Computed values

Task: estimate the PBEsol result for BaPd2Si2 in P4/nmm, tetragonal.
Answer: elastic constant C33 85.78 GPa, elastic constant C44 53.38 GPa, Poisson's ratio (Hill average) 0.318, longitudinal speed of sound in a polycrystal 4.254 km/s, transverse speed of sound in a polycrystal 2.199 km/s and elastic Debye temperature 273.0 K

Q: What does PBEsol give for MgRu2CoC in P4/mmm, tetragonal?
A: The elastic constant C33 is 412.1 GPa, the elastic constant C44 is 114.5 GPa, the Poisson's ratio (Hill average) is 0.261, the longitudinal speed of sound in a polycrystal is 7.115 km/s, the transverse speed of sound in a polycrystal is 4.047 km/s and the elastic Debye temperature is 584.4 K.

Task: estimate the r2SCAN result for Rb5AuO2Se in P4/mmm, tetragonal.
Answer: elastic constant C33 61.65 GPa, elastic constant C44 6.99 GPa, Poisson's ratio (Hill average) 0.307, longitudinal speed of sound in a polycrystal 3.030 km/s, transverse speed of sound in a polycrystal 1.600 km/s and elastic Debye temperature 166.9 K

Task: estimate the r²SCAN+D3(BJ) result for TiPt2Se3Te3 in P3m1, trigonal.
Answer: elastic constant C33 33.53 GPa, elastic constant C44 23.41 GPa and Poisson's ratio (Hill average) 0.237

Task: estimate the PBEsol result for NbTiN in P4/nmm, tetragonal.
Answer: elastic constant C33 267.6 GPa, elastic constant C44 68.87 GPa, Poisson's ratio (Hill average) 0.303, longitudinal speed of sound in a polycrystal 7.133 km/s, transverse speed of sound in a polycrystal 3.789 km/s and elastic Debye temperature 540.1 K

Q: What does r2SCAN give for CaYSeS in P4mm, tetragonal?
A: The elastic constant C33 is 177.5 GPa, the elastic constant C44 is 35.05 GPa, the Poisson's ratio (Hill average) is 0.233, the longitudinal speed of sound in a polycrystal is 5.646 km/s, the transverse speed of sound in a polycrystal is 3.330 km/s and the elastic Debye temperature is 385.0 K.

Q: What does rVV10 give for TaWS2Se2 in P-3m1?
A: The elastic constant C33 is 62.28 GPa, the elastic constant C44 is 10.37 GPa and the Poisson's ratio (Hill average) is 0.267.

Task: estimate the r2SCAN result for BaTlO6I in P312, trigonal.
Answer: elastic constant C33 84.31 GPa, elastic constant C44 31.12 GPa, Poisson's ratio (Hill average) 0.335, longitudinal speed of sound in a polycrystal 4.368 km/s, transverse speed of sound in a polycrystal 2.176 km/s and elastic Debye temperature 284.3 K

Q: What does PBEsol give for Na2TiF6 in P-31m (on the lattice of Na2ZrF6)?
A: The elastic constant C33 is 59.85 GPa, the elastic constant C44 is 19.93 GPa, the Poisson's ratio (Hill average) is 0.230, the longitudinal speed of sound in a polycrystal is 4.398 km/s, the transverse speed of sound in a polycrystal is 2.605 km/s and the elastic Debye temperature is 356.2 K.

Task: estimate the r2SCAN result for Co2CuAl in P4/mmm, tetragonal (remark: doubtful: it relaxed to a cell whose proportions differ from the given one's by over 8%).
Answer: elastic constant C33 237.4 GPa, elastic constant C44 109.1 GPa and largest spin moment on one atom 1.622 μB

Q: What does r2SCAN give for Rb2LiAuH6 in I4/mmm, tetragonal?
A: The elastic constant C33 is 26.60 GPa, the elastic constant C44 is 12.87 GPa, the Poisson's ratio (Hill average) is 0.199, the longitudinal speed of sound in a polycrystal is 2.795 km/s, the transverse speed of sound in a polycrystal is 1.714 km/s and the elastic Debye temperature is 223.5 K.

Q: What does PBEsol give for 211 MAX phase Zr2AlC?
A: The elastic constant C33 is 236.6 GPa, the elastic constant C44 is 92.68 GPa, the Poisson's ratio (Hill average) is 0.207, the longitudinal speed of sound in a polycrystal is 6.940 km/s, the transverse speed of sound in a polycrystal is 4.220 km/s and the elastic Debye temperature is 539.7 K.

Task: estimate the HSE06 result for ordered InO3Br0.5Cl0.5 in R3m, rhombohedral.
Answer: elastic constant C33 8.84 GPa, elastic constant C44 3.00 GPa, Poisson's ratio (Hill average) 0.308, longitudinal speed of sound in a polycrystal 2.151 km/s, transverse speed of sound in a polycrystal 1.133 km/s and elastic Debye temperature 140.0 K

Q: What does PBEsol give for SrHg4Ge3 in P4/mmm?
A: The elastic constant C33 is 76.96 GPa, the elastic constant C44 is 15.85 GPa and the Poisson's ratio (Hill average) is 0.421.

Q: What does PBEsol give for Sc4CSb2 in I4/mmm, tetragonal?
A: The elastic constant C33 is 193.6 GPa, the elastic constant C44 is 22.60 GPa, the Poisson's ratio (Hill average) is 0.280, the longitudinal speed of sound in a polycrystal is 5.339 km/s, the transverse speed of sound in a polycrystal is 2.953 km/s and the elastic Debye temperature is 359.2 K.

Task: estimate the HSE06 result for ordered IrNiGe0.5Si0.5 in P4mm, tetragonal.
Answer: elastic constant C33 386.3 GPa, elastic constant C44 65.42 GPa, Poisson's ratio (Hill average) 0.388, longitudinal speed of sound in a polycrystal 4.996 km/s, transverse speed of sound in a polycrystal 2.140 km/s and elastic Debye temperature 309.8 K

Task: estimate the PBEsol result for LaRu2AsP in I4mm, tetragonal.
Answer: elastic constant C33 94.28 GPa, elastic constant C44 67.18 GPa, Poisson's ratio (Hill average) 0.254, longitudinal speed of sound in a polycrystal 4.943 km/s, transverse speed of sound in a polycrystal 2.837 km/s and elastic Debye temperature 360.4 K

Q: What does r2SCAN give for KLuO2 in P6_3/mmc, hexagonal (at 10 GPa)?
A: The elastic constant C33 is 228.4 GPa, the elastic constant C44 is 57.11 GPa, the Poisson's ratio (Hill average) is 0.276, the longitudinal speed of sound in a polycrystal is 5.707 km/s, the transverse speed of sound in a polycrystal is 3.175 km/s and the elastic Debye temperature is 436.5 K.

Q: What does PBEsol give for Zr4W in I4/m, tetragonal?
A: The elastic constant C33 is 196.9 GPa, the elastic constant C44 is 38.96 GPa, the Poisson's ratio (Hill average) is 0.327, the longitudinal speed of sound in a polycrystal is 4.287 km/s, the transverse speed of sound in a polycrystal is 2.174 km/s and the elastic Debye temperature is 264.3 K.

Q: What does PBEsol give for TiNbInC in P-3m1, trigonal (on the lattice of HfNbInC)?
A: The elastic constant C33 is 194.8 GPa, the elastic constant C44 is 79.00 GPa, the Poisson's ratio (Hill average) is 0.174, the longitudinal speed of sound in a polycrystal is 5.662 km/s, the transverse speed of sound in a polycrystal is 3.555 km/s and the elastic Debye temperature is 459.6 K.

Q: What does r2SCAN give for K3NbO4 in I-42m, tetragonal?
A: The elastic constant C33 is 43.40 GPa, the elastic constant C44 is 13.47 GPa, the Poisson's ratio (Hill average) is 0.370, the longitudinal speed of sound in a polycrystal is 4.343 km/s, the transverse speed of sound in a polycrystal is 1.971 km/s and the elastic Debye temperature is 237.2 K.

Task: estimate the HSE06 result for Hf5Sb4 in P6_3/mcm, hexagonal.
Answer: elastic constant C33 226.1 GPa, elastic constant C44 52.03 GPa, Poisson's ratio (Hill average) 0.314, longitudinal speed of sound in a polycrystal 3.991 km/s, transverse speed of sound in a polycrystal 2.079 km/s and elastic Debye temperature 248.8 K

Task: estimate the r2SCAN result for MgTa2B6 in P6/mmm, hexagonal.
Answer: elastic constant C33 479.2 GPa, elastic constant C44 239.1 GPa, Poisson's ratio (Hill average) 0.148, longitudinal speed of sound in a polycrystal 8.032 km/s, transverse speed of sound in a polycrystal 5.162 km/s and elastic Debye temperature 808.7 K

Task: estimate the PBEsol result for BaMnAlIn2 in P4/mmm, tetragonal.
Answer: elastic constant C33 155.5 GPa, elastic constant C44 24.49 GPa, Poisson's ratio (Hill average) 0.259, longitudinal speed of sound in a polycrystal 4.339 km/s, transverse speed of sound in a polycrystal 2.475 km/s and elastic Debye temperature 283.3 K